Crystal & Space group & Case & Method & net magnetic moment μ [μ_B/atom] \\
\hline
Hf2VS4Se2 & Cm & - & DFT (LDA) & 0.12 \\
Fe$_{2}$PtPd & Pmmm, No. 47 & - & DFT-PBE & 1.63 \\
PrCoMnSi$_{2}$ & I-4m2, No. 119 & (100)-oriented surface, 4.0 Å thick film & DFT-PBEsol & 1.12 \\
TiNbO$_{4}$ & - & (100)-oriented film, thickness ≈ 10 Å, indexed as {110} in the underlying tetragonal cell, S substituted for the outermost O & PBEsol+U & 0.08 \\